First-principles data

We ran r²SCAN + spin-orbit coupling on AgHg2GaS4 in I-42m, No. 121 (remark: The undoped crystal's own electrons and holes change the coefficient by 10 μV/K or more up to 10¹⁸ per cm³ at 600 K and up to 10¹⁹ at 900 K, and the second set's often at heavier doping and lower temperature too. Those values, of which some even have their sign reversed, hang on the gap, and on giving electrons and holes the same relaxation time. r2SCAN usually makes a gap too narrow. HSE06 gives these bands a gap of 1.20 eV) and found that its σ_aa/τ at zero doping and T = 300 K is 0.00010 ×10¹⁸ per Ω m s, its σ_aa/τ at zero doping and T = 600 K is 0.045 ×10¹⁸ per Ω m s, its σ_aa/τ at zero doping and T = 900 K is 0.41 ×10¹⁸ per Ω m s, its intrinsic σ/τ along c at 300 K is 0.00011 ×10¹⁸ per Ω m s, its intrinsic σ/τ along c at 600 K is 0.047 ×10¹⁸ per Ω m s and its intrinsic σ/τ along c at 900 K is 0.43 ×10¹⁸ per Ω m s.